Computed values

SiMe3(OH) adsorbed on α-cristobalite SiO2(101) with 4.9 single silanols per nm², coverage 0.61 per nm², intact / rev-vdW-DF2//r2SCAN+rVV10 (remark: the same calculation in r2SCAN+rVV10 missed its lab check) / energy of adsorption, negative when adsorption is favorable -0.88 eV